Formula & Symmetry & System & Theory & Result \\
\hline
tetragonal Sr$_{2}$FeRuO$_{4}$ & I4/mmm & - & r²SCAN & mass per unit volume 5.87 g/cm3; E$_{hull}$ (compound itself excluded from the hull) 200 meV atom⁻¹; cohesive energy of the solid 5.29 eV per atom \\
orthorhombic LuB$_{2}$C & Pbam & - & r2SCAN+rVV10 & mass per unit volume 8.65 g/cm3; E$_{hull}$ (compound itself excluded from the hull) -18 meV atom⁻¹; cohesive energy of the solid 6.88 eV per atom; DOS at E$_{F}$ 0.18 per eV per atom \\
cubic IrCd$_{4}$ & Im-3m & - & r²SCAN & theoretical bandgap 0.00 eV \\
KSmCu2As2 & P-3m1 & temperature: 300 & Boltzmann equation in PET-OMat, on a structure that the potential relaxed and DFT didn't & directionally averaged lattice contribution to the thermal conductivity at 300 K (MLFF + BTE) 3.46 W/(m K); lattice thermal conductivity along the most conductive direction at 300 K from the Boltzmann transport equation with a machine-learned potential 4.71 W/(m K); LTC in the most thermally resistive direction at 300 K from the phonon Boltzmann equation with MLIP force constants 0.96 W/(m K); max/min LTC anisotropy at 300 K (MLIP-BTE) 4.89; isotropic average of κ$_{l}$ at 300 K in the absence of isotopic disorder (MLFF-based Boltzmann transport calculation) 3.51 W/(m K); mean relative phonon linewidth at 300 K (BTE, machine-learning potential) 1.8 % \\